DFT results

ordered CdTe$_{0.75}$S$_{0.25}$ (space group Pm$\bar{3}$m) / optB88-vdW / volume: 27 A^3/atom